Simulation summary

amorphous carbon-doped silicon oxide (SiCOH) with a methyl/Si molar ratio of unity (represented by Si22C22O33H66), reaction Si-O + CH3OH → Si-OCH3 + H-O of one molecule with one Si-O bond, local environment of one bond selected as typical: 1.63 Å long, 3 O and 1 C on the attacked Si, 2 Si on the outgoing O, whose other bond lies at 148° to it, in the pre-reaction complex by r²SCAN+rVV10 (remark: the glass is a bond-switching model) -> distance from the attacked Si to the leaving O 1.62 Å, distance from the attacked Si to the molecule's O 3.75 Å, distance from the molecule's O to the transferred H 0.97 Å, distance from the leaving O to the transferred H 3.81 Å